Computed values

We ran PBEsol on polar orthorhombic HfO2 (space group Pca2_1) with 3.12% of the cations replaced by Si and 3.12% by Ce (stress-free, one quasi-random Hf30SiCeO64 cell) (remark: not checked against measurements) and found that its a-axis lattice constant is 5.246 angstrom, its unit-cell parameter b is 5.015 angstrom and its unit-cell edge c is 5.045 angstrom. When polar orthorhombic (Pca21) HfO2 with La on 12.5% of the cation sites and compensating vacancies on 3.12% of the O sites, with the dopants filling adjacent cation planes in turn, normal to the polar phase's a axis (stress-free, Hf28La4O62 cell) is calculated with r²SCAN+rVV10 (remark: not checked against measurements), the a-axis lattice constant is 5.283 angstrom, the unit-cell parameter b is 5.108 angstrom and the unit-cell edge c is 5.115 angstrom.